DFT results

initially bare TiN(100), after adsorbing 11.2 Br per nm², reaction Br(g) → Br(surface), 0.71 nm² cell / RPBE//r2SCAN+rVV10 (remark: not checked against measurements; a rebuilt layer, which a real surface needn't reach) / integral reaction energy at this coverage, averaged from zero coverage -2.16 eV
orthorhombic Ni$_3$Ca$_2$Ge$_2$ in Pmma, r2SCAN-relaxed structure, b < c < a / r2SCAN with spin–orbit coupling + Boltzmann transport with a constant mean free path (remark: not checked against measurements) / [ρ(B) − ρ(0)]/ρ(0) (orbital, B ⊥ J, mean of three axes, Bλ = 100 T nm) 2.4 % / [ρ(B) − ρ(0)]/ρ(0) (orbital, B ⊥ J, mean of three axes, Bλ = 1000 T nm) 59 % / three-axis-averaged longitudinal orbital magnetoresistance at Bλ = 100 T·nm 1.0 % / three-axis-averaged longitudinal orbital magnetoresistance at Bλ = 1000 T·nm 14 %
Nb(N(CH$_3$)$_2$)4* dissociation to Nb(N(CH$_3$)$_2$)3* + N(CH$_3$)$_2$* on the Si termination of NbSi$_2$(10$\bar{1}$2) / r2SCAN+rVV10//rev-vdW-DF2 (remark: the same calculation in rev-vdW-DF2 missed its lab check) / forward activation barrier from the adsorbed reactant 0.35 eV
oxidation of the Si–Sn bond in the SiGeSn cluster model SiF$_3$-SnH$_3$ by HO$_2$⁻ in water, 3 extra explicit H2O, [etchant] = 1 M, multistep oxidation pathway / ωB97M-V/SMD//B3LYP-D4 (remark: this method missed its lab check; no saddle was found, so a constrained structure stands in for it; in ωB97M-V/SMD it lies below a neighboring minimum, so is no barrier from that side) / free energy of the Si–O bond-forming transition state TS3 relative to the isolated reactants at 25 °C -51.2 kJ/mol
($\bar{1}$11)-oriented monoclinic ZrO$_2$ after surface hydroxylation (4.5 × 10¹⁴ OH/cm² in bridging sites), O atom (in C6H18N3O3Zr; bonded to C and O) of the adsorbed product of the step O-Zr(NMe2)3* + O3 → O-Zr(NMe2)2(NMeCH2-OOOH)* (earlier: Zr(NMe2)4 binds at O-H and loses NMe2 as HNMe2), adsorbate coverage of 0.75 per nm² / r2SCAN on r2SCAN+rVV10 geometries (remark: the product may have lower forms; less sure, as electrons probably drifted into a level that the hole pulls down) / QTAIM charge of O in the presence of the core hole, including the hole's charge -0.37 e / change in adsorbate Bader electron population from the ground state to the core-hole state (overestimates electron transfer) 0.20
InGaZnO$_4$ quenched into the amorphous state at 270 K ps⁻¹, O atom (bonded to 1 In and 2 Ga at 1.86 to 2.22 Å), sample 4, generated by quenching, no defect introduced / LAK on r2SCAN geometries (remark: such values missed their lab check; a learned potential made the glass) / oxygen-17 quadrupolar coupling C_Q 4.94 MHz
OH-terminated SiO$_2$(101) (α-cristobalite, single silanols, 4.9 OH nm⁻²), etch step (*O)SiF3 + NH3(g) → *OH + SiF3(NH2)(g) (NH3 breaking the last Si-O back bond; once the site has reacted with 2 HF), simulation cell of 1.63 nm² / rev-vdW-DF2//r2SCAN+rVV10 (remark: not checked against measurements) / E$_{ads}$ = E(surface + reactant) − E(surface) − E(reactant) -0.91 eV / reaction energy from separated reactants to separated products 0.57 eV / energy of reaction for the most favourable site examined, with reactants and products at infinite separation 0.50 eV / relative energy of the adsorbed product state (separated reactants = 0) -0.10 eV / E$_{des}$ of the gaseous product 0.67 eV
amorphous In-Ga-O with In:Ga = 1:5, Ga atom (bonded to 4 O; 2.65 Å from the defect) at an O vacancy holding one H (charge +1; as H on metal; the missing O was bonded to 3 Ga; nearest metals Ga at 2.0 Å, Ga at 2.2 Å, Ga at 2.7 Å, Ga at 3.0 Å and Ga at 3.3 Å) / r²SCAN (remark: such values missed their lab check; a learned potential made the glass; includes a lasting rearrangement of the glass; the sign means little, as η is near 1) / ⁷¹Ga NMR quadrupolar coupling parameter C_Q -14.2 MHz / quadrupolar asymmetry parameter η$_Q$ 0.91
In on Ti's site in amorphous Ti42C17N41, mean over sites / r²SCAN (remark: not checked against measurements; a learned potential made the glass; some hops differ from the host atom's; sites were chosen for an easy hop of the host's atom) / vacancy binding energy, E$_b$, with a neighbouring Ti vacancy (positive if attractive) 0.75 eV
N substituting for O in amorphous HfO$_2$ sandwiched between W(110) electrodes, 1.1 Å from the outermost electrode layer at interface 1, site with 1 Hf + 3 W nearest neighbours, areal density 8.8×10¹³ cm⁻² / r²SCAN (remark: one site in one model; only its sign was checked against measurements) / ΔΦ$_B$,n (> 0 when the effective work function increases) 0.08 eV
wurtzite-type AlN containing O at 6.25% of anion sites and charge-balancing cation vacancies at 2.08% of cation sites, (0001) film under -2% biaxial epitaxial strain, Al$_{47}$N$_{45}$O$_3$ cell / r2SCAN+rVV10 (remark: this method missed its lab check) / ε∞ (E ⊥ c) 4.05 / electronic dielectric constant along [0001] 4.27
cubic indium arsenide in F$\bar{4}$3m, Be$_{In}$ center, q = -1, n$_{def}$ = 1 × 10²⁰ cm⁻³, no scattering by free carriers / HSE06 (partly with r2SCAN force constants) + T-matrix and Boltzmann transport (remark: the same calculation in r2SCAN missed its lab check on dopants that give free carriers; the defect's scattering is probably a little low) / LTC at 300 K with the defect modelled solely by changes in interatomic force constants 22.5 W/m·K
hexagonal SnGaCa in P6$_3$/mmc, DFT-r2SCAN optimised crystal structure / HSE06 + Boltzmann transport with a constant mean free path (remark: not checked against measurements) / [ρ(B) − ρ(0)]/ρ(0) (orbital, B ⊥ J, mean of three axes, Bλ = 100 T nm) 1.4 % / [ρ(B) − ρ(0)]/ρ(0) (orbital, B ⊥ J, mean of three axes, Bλ = 1000 T nm) 82 % / three-axis-averaged longitudinal orbital magnetoresistance at Bλ = 100 T·nm 0.27 % / three-axis-averaged longitudinal orbital magnetoresistance at Bλ = 1000 T·nm 4.4 %
wet-etch step in which aqueous HF$_2$⁻ cleaves the Si-Si dimer bond of SiF-Si on the H-capped nine-atom Si(100) cage representing silicon, with 3 extra explicit water molecules and 1 M etchant, via an associative route / ωB97M-V/C-PCM//B3LYP-D4 (remark: this method missed its lab check) / relative Gibbs energy of the post-reaction complex (25 °C, separated reactants as zero) -105.4 kJ/mol
Si(100)-(2×1) with Cl-saturated dimers (1 Cl on each dimer Si), one impact of a neutral 5 eV H atom, incident along the normal, on a line that passes 1.91 Å from Si 1.2 Å below the top and 0.14 Å from Si 2.5 Å below the top, slab at 0 K / r2SCAN molecular dynamics (remark: one trajectory, not a mean) / final E$_k$(remaining atoms) at t = 101 fs 0.43 eV / end-of-run PE gain (after 101 fs) 0.37 eV / time-integrated power lost through damping to the surrounding solid at the end of the 101 fs trajectory 0.01 eV
the gas-phase reaction Pt(CH3)3Cp → Pt(CH3)Cp + C2H6 / CCSD(T)//PBE0-D3(BJ) (remark: the same calculation in ωB97M-V missed its lab check on main-group barriers) / activation enthalpy of an individual reaction step at 298 K 195.8 kJ/mol